Calculated properties

crystal & method & remark & electron barrier [eV] & hole barrier [eV] \\
\hline
zirconium ditelluride contact to 1L-MoSe2 & r²SCAN+rVV10 with HSE06 band edges & this method failed a lab check: a barrier's change between two contacts, against spectra & 1.16 & 0.647 \\
R-3c Zr3O(10-11) on Cmce LaOS(110) & r²SCAN+rVV10 with HSE06 band edges & this method failed a lab check: a barrier's change between two metals on one substrate & 0.733 & 1.78 \\